Crystal  Symmetry  System  Functional  Remark  Theoretical energy gap [eV]  experiment
MoHfTaC3  Imm2  -  HSEsol  -  0.00  -
CsBiTe2  R-3m  -  DFT-HSE06  -  1.54  -
Cd3HgSe2STe  Cm  -  AM05  doubtful: the gap is so narrow that the bands may be crossed or inverted  0.02  -
chalcopyrite AgInS2  I-42d  -  DFT-HSE06  -  1.52  band gap 1.87 eV (tetragonal chalcopyrite)
MgCN2  R-3m  uniaxially strained by -2% along [11-20]  DFT-HSE06  -  4.91  -
Cs2AgAuTiS4  C222  -  HISS+SOC  -  2.38  -
In5GaAs2Sb4  C2  +1.5% biaxial strain in the (001) plane  HISS  -  0.34  -
Cs2NaRhCl6  Fm-3m  -  DFT-HSE06  -  2.89  -
VB2  R-3m  keeping the WB2 lattice  DFT-r2SCAN  -  0.00  unstrained VB2 (P6/mmm): band gap 0 eV (a metal, no gap)
Ta3AgAu  I4mm  -  DFT-HSE06  -  0.00  -
ZrAs2O6F2  P-3m1  -  HSE06+D3  -  5.87  -
NaGaPbO4  I-4  -  DFT-r2SCAN  -  1.73  -
8H-SiC  P63mc  -  DFT-HSE06  -  2.68  band gap 2.86 eV (8H, indirect, exciton gap)
Ba2HgSOBr2  Cm  -  DFT-HSE06  -  3.89  -
ordered Sn2.5Ge0.5C2  Cm  -  DFT-HSE06  -  0.00  -
CaAl2P2  R-3m  -  DFT (LDA)  doubtful: the gap is so narrow that the bands may be crossed or inverted  0.03  -
YRu2Cu2C  P4/mmm  keeping the YRu2Zn2C lattice  optPBE-vdW  -  0.00  -
PtAgCu3  Cm  -  DFT-HSE06  -  0.00  -
CdHg4S3Te2  Cm  -  DFT-HSE06  -  0.21  -
MgPdGa  I4mm  -  DFT-PBEsol  -  0.00  -
MgRh5  P-62m  +2% equibiaxial strain in (0001), other strain components zero  HSE03  -  0.00  -
CrAlSe3  Cmc2_1  -  DFT (LDA)  -  0.50  -
Sc5InYN7  R3m  -  DFT-HSE06  -  1.24  -
Ba3OS2  P-3m1  uniaxially strained by +0.8% along [1-100]  B1WC  -  3.03  -